DFT results

According to r²SCAN ΔSCF on r²SCAN+rVV10 geometries, a surface Ir atom (bonded to 9 Ir, and to N of the adsorbate; 0.1 Å above the adsorbate-free surface's top heavy atom) beside the adsorbed product of the step NMe2* → MeN=CH2* + H* (earlier: NMe2 is adsorbed alone) on pristine Ir(111) (adsorbate coverage of 0.98 per nm²) (remark: its lab check passed, but had no case like this; the product may have lower forms) has a binding energy of the Ir 4f7/2 photoemission line (zero at the Fermi level, calibrated using one measured line) of 60.69 eV, an Ir 4f7/2 relative binding energy (substrate line set to zero) of -0.12 eV, an initial-state contribution to the Ir 4f7/2 core-level shift relative to the substrate peak of -0.22 eV and a final-state term of ΔEB(Ir 4f7/2) relative to the substrate peak of 0.10 eV.